PBEsol run on F6FeFr3 (space group Fm-3m), (110) surface, 13.5 Å thick film finished: surface energy = 0.2 J/m²
r²SCAN+rVV10 run on La2NiO6Ru (space group P21/c), (010) surface, 11.3 Å thick film (remark: doubtful: it includes the strain energy of another functional's geometry) finished: surface energy = 1.6 J/m²
MACE-MPA-0 (machine-learned potential) run on CoCu5Ti6 (space group C2/m), (001) surface, 12.6 Å thick film finished: surface energy = 1.6 J/m²
PBEsol run on In5N3P2 (space group R3m), (11-20) surface, 7.5 Å thick film finished: surface energy = 0.7 J/m²
HSE06 run on ClHNiO (space group R3m), (010) surface, 9.7 Å thick film (remark: doubtful: it includes the strain energy of another functional's geometry) finished: surface energy = 0.3 J/m²
PBEsol+SOC run on B2GdRu2 (space group Fddd), (010) surface, 4.4 Å thick film finished: surface energy = 2.1 J/m²
LDA (VWN) run on cubic titanium trialuminide, (111) surface, 9.1 Å thick film (remark: doubtful: it includes the strain energy of another functional's geometry) finished: surface energy = 1.2 J/m²
HSE06 run on Bi2S2Se (space group Immm), (010) surface, 13.8 Å thick film finished: surface energy = 0.2 J/m²
r²SCAN run on Br6Cs2Mn (space group Fm-3m), (110) surface, 11.2 Å thick film finished: surface energy = 0.1 J/m²
HSE06 run on CoSnF6 (space group R-3), (10-10) surface, 7.6 Å film (remark: doubtful: it includes the strain energy of another functional's geometry) finished: surface energy = 0.7 J/m²
r²SCAN run on CoIr4 (space group I4/m), (110) surface, 8.4 Å thick film (remark: doubtful: it includes the strain energy of another functional's geometry) finished: surface energy = 3.2 J/m²
HSE06 run on AgAu8Zn6 (space group R-3), (10-11) surface, 11.9 Å thick film (remark: doubtful: it includes the strain energy of another functional's geometry) finished: surface energy = 0.6 J/m²
r²SCAN+SOC run on SeSiY2 (space group I41/amd), (001) surface, 8.6 Å thick film (remark: doubtful: it includes the strain energy of another functional's geometry) finished: surface energy = 0.8 J/m²
BEEF-vdW run on MnTa2W (space group Pmma), (001) surface, 8.8 Å thick film (remark: doubtful: it includes the strain energy of another functional's geometry) finished: surface energy = 3.1 J/m²
r²SCAN+rVV10 run on Co3Cu4 (space group I4mm), (100) surface, 6.2 Å thick film (remark: doubtful: it includes the strain energy of another functional's geometry) finished: surface energy = 2.4 J/m²
r²SCAN run on Ge3Se4Sn2Te (space group Cm), (010) surface, 6.1 Å thick film finished: surface energy = 0.3 J/m²